Simulation summary

[rMS-RPBEl] V3N (P6322): density of states N(E) averaged over approximately EF ± 0.2 eV = 1.130 states/eV per atom